First-principles data

formula & symmetry & functional & bulk modulus K [GPa] \\
\hline
BiFr2H6Rb & No. 225 & PET-MAD-S 1.6 (machine-learned potential) & 18 \\